DFT results

Formula; Space group; System; Theory; net spin moment [Bohr magnetons per atom]
Fe2Ir3Zn; P4/mmm, #123; -; LDA; 0.6
CoPd; -; film, in (10-10) orientation,, around 9 Å thick, {211} surface in the parent cubic setting, substitutional Pt on the outermost Pd sites; PBEsol; 1.0